First-principles data

PBEsol gives the (11-20) facet of hexagonal VNbC2 (P-6m2, #187) (5.9 Å thick film) a surface energy of 2.66 J/m².
PET-OMat-S (machine-learned potential) gives the (101) facet of tetragonal RuNiSi4 (P4/mmm, #123) (6.4 Å thick film) a surface energy of 1.12 J/m².
PET-OMAD-S+D3(BJ) (machine-learned potential) gives the (10-10) facet of ZnO (11.2 Å thick film) a surface energy of 1.32 J/m².
PBEsol gives the (10-10) facet of hexagonal HfSiO4 (P63mc, #186) (5.1 Å thick film) a surface energy of 0.42 J/m².
PBEsol predicts that the (010) surface of SrF2 (Pnma) (5.7 Å film) has a surface energy of 0.65 J/m². Measurements on SrF2 (fluorite, Fm-3m) find a surface energy of 0.42 J/m² (controlled cleavage).
PET-MAD-S 1.6 (machine-learned potential) predicts that the (11-20) facet of hexagonal NbW2CN2 (P-6m2, #187) (7.2 Å thick film) has a surface energy of 3.09 J/m².
PBEsol predicts that the (010) facet of orthorhombic Mg3NiC4 (Immm, #71) (6.5 Å thick film) has a surface energy of 1.37 J/m².
LDA gives the (0001) facet of hcp Au (12.2 Å thick film) (remark: doubtful: it includes the strain energy of another functional's geometry) a surface energy of 1.11 J/m². Experiment gives Au (fcc, Fm-3m) a mean surface energy of 1.4 J/m².
PBE gives the (11-20) facet of trigonal Al2CS (P3m1, #156) (5.2 Å thick film) (remark: doubtful: it includes the strain energy of another functional's geometry) a surface energy of 1.23 J/m².
LDA gives the (11-20) facet of δ-WN (5.7 Å thick film) a surface energy of 2.19 J/m².
r²SCAN+SOC gives the (10-10) surface of wurtzite InAs (P63mc) (11.2 Å film) (remark: doubtful: it includes the strain energy of another functional's geometry) a surface energy of 0.50 J/m². Measurements on InAs (F-43m) find a surface energy of 0.43 J/m² (single crystal, (110) face, indentation).
PET-MAD-S 1.6 (machine-learned potential) predicts that the (10-10) facet of trigonal InAl2 (P-3m1, #164) (13.3 Å thick film) has a surface energy of 0.42 J/m².
PBEsol predicts that the (001) surface of Mg4ZnO5 (Immm) (22.4 Å film) has a surface energy of 2.33 J/m².
BLYP predicts that the (0001) facet of corundum-type Ga2O3 (9.0 Å thick film) (remark: doubtful: it includes the strain energy of another functional's geometry) has a surface energy of 0.93 J/m².
LDA predicts that the (001) surface of MgO (Fm-3m) (8.5 Å film) (remark: doubtful: it includes the strain energy of another functional's geometry) has a surface energy of 1.23 J/m². In experiments on it, the surface energy is 1.2 J/m² (rock-salt, (001) face).
r²SCAN+SOC gives the (11-20) facet of trigonal InBP2 (P3m1, #156) (5.5 Å thick film) (remark: doubtful: it includes the strain energy of another functional's geometry) a surface energy of 0.33 J/m².
PBEsol gives the (11-20) surface of InGaS3 (R3c) (9.5 Å film) a surface energy of 0.48 J/m².
PBE predicts that the (010) facet of orthorhombic CdHgZnTe3 (Imm2, #44) (6.9 Å thick film) has a surface energy of 0.19 J/m².
SevenNet-0 (machine-learned potential) predicts that the (101) facet of β-Cu2HgI4 (I-42m, #121) (16.7 Å thick film) has a surface energy of 0.07 J/m².
PET-OMAD-S (machine-learned potential) predicts that the (11-20) facet of rhombohedral ordered PbS0.5Se0.25Te0.25 (R3m, #160) (8.8 Å thick film) has a surface energy of 0.32 J/m².
PBE gives the (100) facet of tetragonal HfO2 (7.2 Å thick film) a surface energy of 0.98 J/m².
r2SCAN gives the (110) surface of BSb (F-43m) (3.7 Å film) a surface energy of 1.00 J/m².
PBEsol predicts that the (0001) facet of C40 VSi2 (4.2 Å thick film) (remark: doubtful: it includes the strain energy of another functional's geometry) has a surface energy of 2.45 J/m².
revPBE gives the (100) facet of tetragonal LaMnSi (P4/nmm, #129) (10.0 Å thick film) (remark: doubtful: it includes the strain energy of another functional's geometry) a surface energy of 1.18 J/m².